Simulation summary

At the r2SCAN with HSE06 band edges level, a missing Re atom in Li5ReO6 [C2/m] shows a zero phonon line (hole capture at charge +1) of 2.02 eV, a relaxation energy (hole capture at charge +1) of 1.06 eV, a mean phonon energy (hole capture at charge +1) of 77 meV, a classical barrier to nonradiative capture (hole capture at charge +1) of 0.22 eV, an emission peak if radiative (hole capture at charge +1) of 0.96 eV and an emission width at 300 K (hole capture at charge +1) of 0.71 eV.
At the r2SCAN level, S on Ge's site in diamond-cubic Ge [Fd-3m] shows a transition level above valence band (+2/+1) of 0.04 eV and a transition level above valence band (+1/0) of 0.27 eV. Experiment gives Ge (Fd-3m) a defect level below the conduction band of 590 meV (for S, substitutional double donor, singly ionised state D+ (+/++)) and a defect level below the conduction band of 0.3 eV (for S, donor (+/0), substitutional).
According to HSE06, a (2 1 1)-oriented surface of Ag3Sn2Ge3P6 [I-43m] (Ag termination above 2 Sn, P, 2 P and Ge2P4, from the bulk band edges) has an electron affinity of 4.81 eV.
At the r2SCAN+rVV10 with HSE06 band edges level, interstitial Te in HgCd7Te8 [F-43m] shows a transition level above valence band (+2/+1) of 0.19 eV, a transition level below conduction band (+2/+1) of 1.08 eV, a transition level above valence band (+1/0) of 0.31 eV and a transition level below conduction band (+1/0) of 0.97 eV.
According to HSE06, a (0001)-oriented surface of Bi4GeTe7 [P-3m1] (Te termination above Bi, Te and Bi, from the bulk band edges) has an electron affinity of 4.27 eV.
At the r2SCAN level, a (2-1-13)-oriented surface of Li8PtO6 [R-3] (Li termination above Li, Li and O, from the bulk band edges) shows an electron affinity of 1.42 eV.
According to r2SCAN with HSE06 band edges, Mg on Cu's site in CuNbO3 [P21/c] (remark: further charges may be stable) has a transition level below conduction band (+1/0) of 0.01 eV.
According to r2SCAN with HSE06 band edges, a Sb substitutional on Ge in kesterite CZGeS has an emission width at 300 K (electron capture at charge +1) of 0.30 eV.